First-principles data

Ca3Pd4Bi2 (C2/m), (110) surface, 8.4 Å film by EV93 -> work function φ 3.06 eV
LaNiO6I(11-20) surface (P312), 5.2 Å film by DFT-HSE06 -> magnetization M 0.22 μB per atom
Th5Pb4 (P63/mcm), Sb substituting for Pb (9-fold site), 1 in 16 by r²SCAN+SOC -> electronic DOS in a window of about ±0.4 eV centered on the Fermi energy 0.738 states/eV per atom
calcium lanthanum phosphide CaLa2P, (11-20)-oriented slab, about 8 Å thick (on the ordered crystal's own axes), with Mg for the outermost Ca by DFT (LDA) -> work function φ 2.90 eV